{"formula": "AlY3N4", "sg": "R-3m, no. 166", "case": "(11-20)-oriented surface, 6.7 Å film", "xc": "PBEsol", "CBM depth below vacuum [eV]": 1.92}
{"formula": "NbTaLi2O6", "sg": "R3, no. 146", "case": "tungsten at the tantalum position (W_Ta), 1 in 4", "xc": "PBEsol", "lattice constant a [Å]": 5.142, "c-axis lattice parameter [Å]": 13.76, "average distance from the impurity site to the 6 nearest atoms [Å]": 1.941, "change in cell volume per atom [%]": -0.104}
{"formula": "H2NiO2", "sg": "P-3m1, no. 164", "xc": "rev-vdW-DF2", "CBM effective mass [m0]": 1.54}
{"formula": "SnSi3C4", "sg": "P3m1, no. 156", "case": "under -1.5% of biaxial strain in the (0001) plane (on the ordered crystal's own axes)", "xc": "PBE+D3", "calculated maximum gap around the Fermi energy [eV]": 0.840, "calculated E_LUMO − E_HOMO [eV]": 0.840}
{"formula": "chalcopyrite CdSnP2", "sg": "I-42d", "case": "(110) surface, 4.2 Å film", "xc": "r2SCAN", "calculated E_g (direct) [eV]": 1.652, "experimental value": "bulk CdSnP2 (chalcopyrite, I-42d): band gap = 1.17 eV"}
{"formula": "Zn2Mg3O5", "sg": "R-3m, no. 166", "case": "neutral zinc vacancy (V_Zn), 40-atom cell", "xc": "PBE", "avg. 1NN radial relaxation around the defect (+ outward, − inward) [Å]": 0.090, "largest displacement of a host atom [Å]": 0.102}
{"formula": "PtZrSi2", "sg": "Pmma, no. 51", "xc": "PBE", "remark": "doubtful: it includes the strain energy of another functional's geometry", "formation energy per atom [eV/atom]": -0.65}
{"formula": "PdCo3Ge4", "sg": "C2/m, no. 12", "xc": "PBE", "closest atom–atom distance [Å]": 2.390}
{"formula": "Ge3Si3N8", "sg": "R3", "case": "S substituting for N (next to 3 Si), 1 in 16", "xc": "PBEsol", "lattice constant a [Å]": 9.593, "c-axis lattice parameter [Å]": 5.788, "average distance from the impurity site to the 3 nearest atoms [Å]": 2.195, "change in cell volume per atom [%]": 5.195}
{"formula": "Cs2PdHgI3Cl3", "sg": "Fmm2", "xc": "PBE", "calculated band gap [eV]": 1.35}
{"formula": "GaInP6O18", "sg": "P1, no. 1", "xc": "PBE", "CBM effective mass [m0]": 0.62}
{"formula": "ZnMgO2", "sg": "Pmn2_1, no. 31", "xc": "PBE+D3", "remark": "doubtful: it includes the strain energy of another functional's geometry", "formation energy per atom [eV/atom]": -2.01}
{"formula": "Zn4Se2TeS", "sg": "I-42m", "xc": "r2SCAN", "transverse sound velocity v_t of the polycrystalline aggregate [km s⁻¹]": 2.409, "elastic Debye temperature θ_D [K]": 280.6}
{"formula": "ZrHfCN", "sg": "R3m, no. 160", "case": "neutral hafnium self-interstitial (Hf_i), 28-atom cell, from the pure elements", "xc": "MACE-MPA-0 (machine-learned potential)", "ΔE_f [eV]": 10.25}
{"formula": "GaAlPSb", "sg": "R3m", "xc": "PET-OMAD-S (machine-learned potential)", "remark": "without LO-TO splitting", "highest-frequency Γ mode without LO–TO splitting [cm^-1]": 379}
{"formula": "Au3Cu", "sg": "Pm-3m, no. 221", "case": "(111)-oriented surface, 9.2 Å film", "xc": "r2SCAN", "work function φ [eV]": 4.98}
{"formula": "ZnCdMg2O4", "sg": "P4mm, no. 99", "case": "(110)-oriented surface, 8.8 Å film", "xc": "PBEsol", "VBM depth below vacuum [eV]": 4.81}
{"formula": "GaLuO3", "sg": "P3m1, no. 156", "case": "under -3.6% of biaxial strain in the (0001) plane (on the ordered crystal's own axes)", "xc": "PBEsol", "remark": "doubtful", "calculated maximum gap around the Fermi energy [eV]": 1.713, "calculated E_LUMO − E_HOMO [eV]": 1.713}
{"formula": "GeSi3O8", "sg": "C2, no. 5", "xc": "PBEsol", "lattice constant a [Å]": 7.115, "b-axis lattice constant [Å]": 7.110, "c-axis lattice parameter [Å]": 7.011}
{"formula": "Ga8CoY2", "sg": "P4/mmm, no. 123", "case": "indium at the gallium position (In_Ga) (site 3 of 3), 6.25% In", "xc": "PBEsol", "density of states N(E) averaged over approximately E_F ± 0.4 eV [states/eV per atom]": 0.322}
{"formula": "In3ScO6", "sg": "R3, no. 146", "case": "gallium at the indium position (Ga_In) (site 1 of 3), 1 in 9", "xc": "PBE", "lattice constant a [Å]": 5.479, "c-axis lattice parameter [Å]": 14.62, "average distance from the impurity site to the 6 nearest atoms [Å]": 2.078, "change in cell volume per atom [%]": -2.231}
{"formula": "GeSi2C3", "sg": "P3m1, no. 156", "case": "neutral germanium vacancy (V_Ge), 24-atom cell, from the pure elements", "xc": "PBE", "ΔE_f [eV]": 5.84}
{"formula": "BiSbSTe2", "sg": "R3m, no. 160", "case": "2D form, 3 layers", "xc": "MS2", "remark": "doubtful", "work function φ [eV]": 4.04}
{"formula": "delta′-NbN", "sg": "P63/mmc", "case": "(10-10) surface, 10.3 Å film", "xc": "PBE", "density of states N(E) averaged over approximately E_F ± 0.2 eV [states/eV per atom]": 0.504}
{"formula": "Sn2CdNi", "case": "(10-10) thin film, about 7 Å thick (on the ordered crystal's own axes), with Ge for the outermost Sn", "xc": "LDA", "density of states N(E) averaged over approximately E_F ± 0.2 eV [states/eV per atom]": 0.488}
{"formula": "ZrTiCSe", "sg": "R3m", "case": "P substituting for Se, 1 in 7", "xc": "PBEsol", "lattice constant a [Å]": 3.348, "c-axis lattice parameter [Å]": 18.02, "average distance from the impurity site to the 6 nearest atoms [Å]": 2.635, "change in cell volume per atom [%]": -0.947}
{"formula": "magnesium germanium nitride (MgGeN2)", "sg": "P3m1, no. 156", "xc": "MS2", "remark": "doubtful: it includes the strain energy of another functional's geometry", "formation energy per atom [eV/atom]": -0.44}
{"formula": "NbSnS4", "sg": "P2/m", "case": "sheet, 3 layers", "xc": "r²SCAN+D3(BJ)-ATM", "work function φ [eV]": 5.81}
{"formula": "tungsten disulfide (WS2)", "sg": "P6_3/mmc, no. 194", "case": "2D form, 3 layers", "xc": "PET-OMat-S+D3(BJ) (machine-learned potential)", "cleavage energy [J/m^2]": 0.55}
{"formula": "SrBaO2", "sg": "R-3m, no. 166", "case": "(11-20)-oriented surface, 5.7 Å film", "xc": "vdW-DF-cx", "CBM depth below vacuum [eV]": 0.85}
{"formula": "Ti2CaSrO6", "sg": "I-42m, no. 121", "case": "(100)-oriented surface, 10.8 Å film", "xc": "PBE", "remark": "doubtful: it includes the strain energy of another functional's geometry", "γ_surf [J/m^2]": 0.93}
{"formula": "Ni2GeSi", "sg": "P2_1/m, no. 11", "case": "neutral nickel vacancy (V_Ni) (site 1 of 2), 32-atom cell", "xc": "r2SCAN", "density of states N(E) averaged over approximately E_F ± 0.4 eV [states/eV per atom]": 0.304}